Computed values

Crystal  System  Functional  Result
zinc blende GaN with Cr on 25% of the cation sites  stress-free, one quasi-random Ga36Cr12N48 cell  r²SCAN+rVV10  volume per cation site 22.68 Å³; net spin moment of the cell (from a start with parallel spins) 36 μB
Y,Nb co-doped antipolar orthorhombic Pbca ZrO$_{2}$ with 6.25% Y and 6.25% Nb on the cation sites  lattice-matched to the polar phase's (001) plane under +2% biaxial strain, own minimum-energy orientation, cation disorder from a single Zr$_{28}$Y$_{2}$Nb$_{2}$O$_{64}$ SQS  r²SCAN+rVV10  volume per cation site 34.48 Å³; mean in-plane stress (positive if tensile) 7.3 GPa